Computed values

## Te₃O₈ (#5)
r²SCAN+rVV10 results
average volume per atom: 13.1 A^3/atom

## V₂Ni₂Al (#139)
DFT-PBE results
ΔH_f: -0.27 eV/atom